Simulation summary

Q: What does rev-vdW-DF2 give for solid FeMn(acac)3(hfac)2 (molecular crystal, space group P-1, 2 formula units per primitive cell, an ordered model of a disordered crystal)?
A: The average Mn–O bond length is 2.142 angstrom, the average Fe–O bond length is 2.025 angstrom, the shortest intermolecular oxygen–hydrogen contact distance is 2.43 angstrom, the closest approach of hydrogen atoms in different molecules is 2.16 angstrom, the shortest intermolecular fluorine–hydrogen contact distance is 2.43 angstrom and the shortest intermolecular iron–carbon contact distance is 4.05 angstrom.